Within BEEF-vdW, a Cu atom occupying an In lattice site in Pd3In (Pm-3m, No. 221) (doped with 25% copper) is found to have an average DOS within approximately ±0.4 eV of the Fermi level of 0.893 states/eV per atom. Within GGA-PBEsol, Ga3PAs2(010) surface (Cc, No. 9) (11.8-Å-thick slab) is found to have a γ_surf of 0.78 J m⁻². FePt2Au(11-20) surface (R-3m, No. 166) (5.5-Å-thick slab) was studied in r²SCAN, where its average DOS within approximately ±0.2 eV of the Fermi level equals 0.616 states/eV per atom, its spin polarization around the Fermi energy equals -51.59 % and its max. atomic spin moment ms equals 3.425 μ_B. A Ta atom occupying a Zr lattice site in Zr2Ni2GeSb (Fdd2, No. 43) (sublattice concentration 1/8) was studied in PET-MAD-S 1.6 (machine-learned potential), where its substitutional energy equals 2.20 eV. Within PBEsol+DMFT, Fe7Co2(0001) surface (P-3m1, No. 164) (14.6-Å-thick slab) is found to have a calculated electronic band gap of 0.00 eV. C15 ZrCo2 was studied in LDA, where its average DOS within approximately ±0.4 eV of the Fermi level equals 1.274 states/eV per atom. Within r²SCAN, a Pb atom occupying an Al lattice site (site 3 of 4) in GaAl2N2P (P3m1, No. 156) (sublattice concentration 1/16) is found to have a substitutional energy of 3.63 eV. Within HSE, a neutral Ga vacancy (8-fold site) in Ru3PtGa4 (R-3m, No. 166) (32 atoms/cell) (remark: doubtful: the average over energy may be far from the value at the Fermi level itself, and can even change the other way) is found to have an average DOS within approximately ±0.4 eV of the Fermi level of 0.309 states/eV per atom. Within r²SCAN, SrMgZn (P-6m2) is found to have a formation energy per atom of -0.09 eV/atom. Within GGA-PBEsol, a neutral Si vacancy (site 2 of 3) in NbTi3Si3Ge (Pm, No. 6) (32 atoms/cell) is found to have an average outward breathing displacement of the defect's nearest neighbours of -0.028 angstrom and a maximum change in position of a host atom of 0.109 angstrom. Sn substituting for Ga (site 2 of 3) in Sr2Ga3Al (P-6m2) (1 in 12) was studied in BEEF-vdW, where its average DOS within approximately ±0.4 eV of the Fermi level equals 0.432 states/eV per atom. CsSmS2(11-20) surface (R-3m, No. 166) (4.2-Å-thick slab) was studied in GGA-PBEsol (remark: doubtful: the average over energy may be far from the value at the Fermi level itself, and can even change the other way), where its average DOS within approximately ±0.2 eV of the Fermi level equals 1.917 states/eV per atom.